DFT results

compound & space group & system & theory & WF [eV] & experiment \\
\hline
orthorhombic platinum silicide (0 1 1) surface & Pnma & - & r²SCAN & 4.98 & PtSi (Pnma): work function 4.97 eV \\
MnIr2 (2 0 1) surface & Cmmm & - & r²SCAN & 4.53 & - \\
Rh2AuSn4 (0 0 1) surface & C2/m & - & r²SCAN & 4.52 & - \\
NbTe3 (2 0 1) surface & P21/m & - & rev-vdW-DF2 & 4.99 & - \\
Ta3Os2 (0 1 0) surface & Cmm2 & - & r²SCAN & 4.29 & - \\
HfBeTl (0 1 0) surface & Cmcm & - & r2SCAN+rVV10 & 4.47 & - \\
gamma-iron (3 3 1) surface & - & - & r²SCAN & 4.09 & Fe (γ, Fm-3m): work function 4.31 eV (thermionic) \\
Mg4Al (5 1 -2) surface & C2/m & - & r2SCAN+rVV10 & 3.80 & - \\
A15 Mo3Pt (1 1 0) surface & Pm-3n & - & r2SCAN+rVV10 & 4.31 & - \\
BaTaO3 & Pm-3m & (110) surface & r²SCAN & 3.17 & - \\
W2B & I4/mcm & (101) surface & r²SCAN & 4.37 & - \\
Ag2Te2Se (1 1 -2) surface & R-3m & - & r2SCAN+rVV10 & 4.75 & - \\